First-principles data

GaAl2P2As [P3m1], -1% uniaxial strain parallel to [11-20] by PBEsol+D3(BJ) => volume 20.7 Å³/atom
Rb2HgBr3Cl [Cm], fixed K2HgBr3Cl cell by RS-DDH => calculated smallest direct gap 4.736 eV
MgTiNiCu [F-43m] by r2SCAN => formation energy -0.16 eV/atom
CuSn2As3 [Cc] by PET-MAD-S 1.6 (machine-learned potential) => shear modulus (Hill average) 26.66 GPa, Young's modulus (Hill average) 69.48 GPa, Poisson's ratio (Hill average) 0.303, longitudinal speed of sound in a polycrystal 4.079 km/s, transverse speed of sound in a polycrystal 2.168 km/s, elastic Debye temperature 244.5 K